First-principles data

* P21/c monoclinic phase of HfO$_2$ with Al dopants on 6.25% of cation sites and Nb co-dopants on 6.25%, stress-free, one quasi-random Hf28Al2Nb2O64 cell: HSE06 mean static permittivity (at fixed strain) 18.2, lowest principal static permittivity (at fixed strain) 15.2, middle principal static permittivity (at fixed strain) 18.8, highest principal static permittivity (at fixed strain) 20.5